Computed values

Ga<sub>5</sub>IrZr<sub>3</sub> in P-62m, hexagonal by PET-OMat-S (machine-learned potential) → bulk modulus K 118 GPa